crystal  symmetry  system  theory  remark  result
amorphous SiO2 with 4.1 F per nm²  -  O atom (bonded to C and Hf; one of 3 alike) of intact adsorbed Hf(OMe)4, coverage 0.69 per nm²  PBEsol ΔSCF on r²SCAN+rVV10 geometries  its lab check passed, but had no case like this; one small patch, and a learned potential made the glass; the surface is metastable, as it has a lower form; at best metastable, as a reacted form is lower  binding energy Eb of the oxygen 1s level with respect to the vacuum level of the surface without adsorbates (calibrated to one measured line) 537.67 eV; O 1s BE shift from the substrate signal -1.10 eV
V_Ga close to the coherent Al0.25Ga0.75N/GaN(0001) heterointerface, Al0.25Ga0.75N strained to GaN  -  3.5 Å deep in Al0.25Ga0.75N, from interface 2 (N-polar (000-1) GaN against Al0.25Ga0.75N), 4-fold N coordinated  HISS  one site in one model; the defect moves or rebonds away from this site; includes a wider rearrangement of the stack; the same calculation in HSE06 missed its lab check  U_eff (q = +3) 0.84 eV
hexagonal MoTe2  -  Ga substitutional on Mo  DD-RSH-CAM  this charge state isn't settled  shortest Ga–Te bond length, q = +1 2.69 Å; displacement of Ga from the lattice site in charge state +1 1.06 Å; shortest Ga–Te bond length, q = 0 2.67 Å; displacement of Ga from the lattice site in charge state 0 1.10 Å; shortest Ga–Te bond length, q = -1 2.76 Å; displacement of Ga from the lattice site in charge state -1 0.10 Å
wurtzite GaN  P63mc, No. 186  complex of a Ga vacancy and a B substitutional on Ga, charge 0, C1 symmetry, local vibrational mode: the 6th highest of 6, mostly of atoms other than the defect's B, in a phonon gap  r²SCAN  its lab check passed, but had no case like this; the ground state's spin is unsure  harmonic wavenumber 361 cm-1; harmonic wavenumber ν̃ after ¹¹B → ¹⁰B isotope substitution of the defect boron atom 362 cm-1; ν̃_harm (¹⁴N → ¹⁵N at an N 1.59 Å from the defect B) 355 cm-1
4H-SiC  -  complex of a Cl substitutional on C and C on the Si site, 4H polytype, charge +2, spin 1/2, on the hexagonal site of Si and the quasi-cubic site of C, about Cs symmetry, nucleus: Si with 4 C at 1.90 to 1.98 Å, 3.2 Å from the atom with the most spin  r²SCAN on HSE06 geometries  the isotropic part lacks core polarization  isotropic ²⁹Si hyperfine parameter A_iso -124 MHz; A_dip(²⁹Si) (A∥ = A_iso + 2A_dip) -6.03 MHz
bare Mo(110)  -  Ru atom (bonded to 5 O, and to 2 Mo of the surface) of intact adsorbed Ru(acac)3, coverage 0.65 per nm²  r²SCAN+rVV10  partly dissociated, with a bond stretched by over 18%; at best metastable, as a reacted form is lower  min. Ru-O bond distance 1.99 Å; Ru-O bond length (max) 2.32 Å; closest Ru–Mo contact distance to the surface 2.64 Å; longest Ru–Mo bond length to the surface 2.70 Å; vertical distance above the highest heavy atom of the adsorbate-free surface 2.2 Å
HfZrO4  Pc  Ti on Hf's site next to interstitial H, polar orthorhombic phase, Hf and Zr in alternate (001) planes, charge +1, atom: O with 1 H at 0.97 Å, 1 Ti at 2.12 Å, 1 Hf at 2.29 Å and 1 Zr at 2.39 Å, 1.0 Å from the defect  r²SCAN ΔSCF  such values missed their lab check  O 1s XPS chemical shift vs. the equivalent site in the defect-free crystal 2.24 eV; O 1s BE shift referenced to the mean over O sites in the pristine host 2.02 eV; initial-state term of ΔEB(O 1s) (defective minus perfect crystal, same site) 1.72 eV; screening contribution to the O 1s binding-energy shift with respect to the corresponding site in the pristine crystal 0.52 eV
gaseous W(CO)5(NMe3)  -  name: pentacarbonyl(trimethylamine)tungsten  ωB97X-D3(BJ)  -  zero-point energy 4.529 eV
gaseous Se(NH2)(OtBu)  -  name: amido(tert-butoxo)selenium  binary-encounter-Bethe (BEB) theory on G0W0 levels//ωB97X-D3(BJ)  not checked against measurements  electron energy at the ionization cross section maximum 73 eV
gas-phase abstraction Ru(EtCp)(dmpd) + F → Ru(CH3C(CH2)CHC(CH2)CH2)(EtCp) + HF  -  dmpd: 2,4-dimethylpentadienyl  ωB97M-V//ωB97X-D3(BJ)  -  Eckart tunneling correction factor for the highest transition state at 100 °C 1; Eckart tunneling correction factor for the highest transition state at 200 °C 1; Eckart tunneling correction factor for the highest transition state at 300 °C 1; Eckart tunneling correction factor for the highest transition state at 400 °C 1
MgZn7Se8  F-43m  As on Zn's site, an ordered alloy, on the 4b site with 4 Se neighbours at a mean 2.47 Å  DD-RSH-CAM  a charge may not be stable  (+3/+2) CTL above the VBM 0.14 eV; (+3/+2) CTL below the CBM 3.06 eV
reaction Ru(Me-amd)(CO)2* → Ru(Me-amd)(CO)* + CO* on Al/Ru-terminated RuAl(110)  -  Me-amd: N,N'-dimethylacetamidinate  optB88-vdW//rev-vdW-DF2  this method puts whole depositions too far uphill  reaction energy for separately adsorbed reactants and products -0.08 eV
zinc-blende GaP  -  Ta substitutional on Ga, net spin moment: 1 μB for charge +1, 2 μB for charge 0  HSE  -  ΔQ in the one-dimensional configuration coordinate diagram (+1/0) 1.12 amu^½ Å; max. atomic displacement, +1/0 0.03 Å
amorphous 3:2:1 indium-gallium-zinc oxide  -  O atom (bonded to 2 In and 1 Zn at 1.88 to 2.07 Å), defect-free, melt-quenched sample 4  HSE06 on r²SCAN geometries  such values missed their lab check; a learned potential made the glass  ¹⁷O C_Q 6.29 MHz
zinc-blende SiGe  F-43m  Cd on Si's site, an ordered alloy, charge 0, spin 1, about C3v symmetry, nucleus: Si with 4 Ge at 2.36 to 2.41 Å, 2.36 Å from the atom with the most spin, mean of 3 alike  DD-PBE0 on HSE06 geometries  the ground state is unsure; probably depends on the cell's size; the isotropic part lacks core polarization  isotropic ²⁹Si hyperfine parameter A_iso 2.76 MHz; A_dip(²⁹Si) (A∥ = A_iso + 2A_dip) -0.68 MHz
C on Si's site near the interface of nitrided SiO2 on the polar faces of 4H-SiC  -  3.9 Å into the 4H-SiC from interface 2, the C face, (000-1), of 4H-SiC against nitrided SiO2, at a site bonded to 4 C  r²SCAN  one site in one model; shallow levels aren't counted  stable charge state q for all Fermi levels in the 4H-SiC gap 0.00 e
layer of atomic O on the Si-terminated C49-TiSi2(021) surface  -  axes a < c < b, 4.9 O atoms/nm²  BEEF-vdW on rescaled rev-vdW-DF2 geometries  the same calculation in rev-vdW-DF2 missed its lab check on pure metals; the real surface would probably be partly covered by its own adatoms  mean adsorption energy per O atom, O taken from gaseous H2O minus H2, negative if exothermic -1.21 eV
bixbyite In2O3  -  N substitutional on O, charge +2, spin 1/2, about C1 symmetry, nucleus: In with 5 O at 2.14 to 2.19 Å and 1 N at 2.29 Å, 2.29 Å from the atom with the most spin  HSE  the isotropic part lacks core polarization  ¹¹⁵In isotropic hyperfine constant -105 MHz; ¹¹⁵In dipolar hyperfine coupling T (A∥ = A_iso + 2T) 2.50 MHz
tetragonal SrTiO3  I4/mcm, No. 140  Au substitutional on Ti, net spin moment: 1 μB for charge 0, 0 μB for charge -1  DD-r²SCAN + one-dimensional multiphonon theory with HSE06 coupling  one charge is never the lowest (negative U); depends on the cell's size; may include a distortion of the host itself; other routes probably dominate; depends on where the coupling is taken; such values missed their lab check badly, and real capture can be far faster  direct MPE hole capture cross section at 300 K (initial charge -1) 3.3e-16 cm²
gaseous Co(vtms)(CO)(NO)  -  name: carbonyl(nitrosyl)(vinyltrimethylsilane)cobalt  G0W0@ωB97X-D3(BJ)//ωB97X-D3(BJ)  not checked against measurements; spin-contaminated  BE of occupied level 1 (levels counted from the highest, degeneracies grouped) 8.0 eV; BE of occupied level 2 (levels counted from the highest, degeneracies grouped) 8.0 eV; BE of occupied level 3 (levels counted from the highest, degeneracies grouped) 8.3 eV; BE of occupied level 4 (levels counted from the highest, degeneracies grouped) 8.8 eV; BE of occupied level 5 (levels counted from the highest, degeneracies grouped) 8.9 eV; BE of occupied level 6 (levels counted from the highest, degeneracies grouped) 9.1 eV
tetragonal ordered Ga0.5Al0.5Sb  P-4m2, No. 115  H substitutional on Sb, chemically ordered alloy, elemental reservoirs (Δμi = 0 for all species)  HSE  not checked against measurements  formation energy (EF = Eg/2) 3.01 eV; stable charge state q at midgap EF 0.00 e; defect formation energy at the valence band maximum (q = +2) 2.41 eV; defect formation energy at the valence band maximum (q = 0) 3.01 eV; defect formation energy at the valence band maximum (q = -2) 4.32 eV
amorphous In-Zn oxide (In:Zn = 1:5)  -  Zn atom (bonded to 4 O; 3.38 Å from the defect) at interstitial H (charge -1; as H on metal; nearest metals Zn at 1.6 Å, In at 1.9 Å, Zn at 2.2 Å, Zn at 3.1 Å and In at 3.2 Å)  r²SCAN  not checked against measurements; a learned potential made the glass; usually not the lowest form at this charge; includes a lasting rearrangement of the glass; without the cell's charged background, about 0.2 eV higher per unit of positive charge; with the core hole its sign may differ  Zn 1s binding energy shift without final-state effects, relative to the Zn average in the defect-free film 0.30 eV; defect-induced initial-state shift in the Zn 1s binding energy of the same atom 0.19 eV
cubic GaAs  -  complex of an O substitutional on As and Ga on the As site, charge 0, spin 1/2, about C1 symmetry, nucleus: As with 4 Ga at 2.46 to 2.52 Å, 3.77 Å from the atom with the most spin  DD-PBE0 on HSE06 geometries  the isotropic part lacks core polarization  A_iso(⁷⁵As) 59.6 MHz; ⁷⁵As anisotropic HFCC (A∥ − A_iso)/2 26.4 MHz
initially bare Ge(100), with buckled dimers (p(2×2)), then modified (added F: 9.4 per nm²)  -  recoil ejection of F from the surface, kick along the outward normal to the F atom, which has 1 F-Ge bond to the surface and is outermost, 1.28 nm² cell at 0 K  r²SCAN  Bader's method divides the host's own bonds unreliably  average Bader charge on the bonded Ge neighbours prior to recoil 1.29 e